First-principles data

Task: estimate the r2SCAN+rVV10 result for the etch step (*O)2Si(OH)2 + H2O(g) → (*O)Si(OH)3 + *OH (H2O breaking the Si-O back bond, with a neighbouring group of the surface as the proton's relay; once the site has reacted with 1 H2O) on α-cristobalite SiO2(101) with 4.9 single silanols per nm² (1.63 nm² cell) (remark: charges from the smooth valence density).
Answer: Bader charge Q_B (reacting Si, TS) 3.25 e